- monoclinic ZrO$_{2}$ (P2$_{1}$/c, #14), point defect Rh$_{Zr}$, charge -2, spin 1/2, about C1 symmetry, nucleus: Rh with 5 O at 2.02 to 2.19 Å, part of the defect and with the most spin: HSE06 (remark: transition-metal guests' couplings missed their lab check; this charge is never the stable one; the orbital term is left out, and may be large) smallest-magnitude principal value of the ¹⁰³Rh hyperfine tensor -2.00 MHz, intermediate-magnitude principal value of the ¹⁰³Rh hyperfine tensor 45.6 MHz, largest-magnitude eigenvalue of the ¹⁰³Rh hyperfine tensor A 90.8 MHz, core-polarization part of the isotropic ¹⁰³Rh hyperfine coupling 15.8 MHz